Computed values

[r2SCAN on r2SCAN+rVV10 geometries] AlN(10-10), with one OH on each top Al and one H on each top N, surface O atom (bonded to H and Al, and to Mo of the adsorbate; donating an H bond to O; level with the adsorbate-free surface's top heavy atom; one of 2 alike) beside intact adsorbed MoO2Cl2, coverage 1.08 per nm² (remark: the surface is metastable, as it has a lower form): ground-state QTAIM charge of O = -1.47 e, Bader charge of O with the core hole (hole charge included) = -0.89 e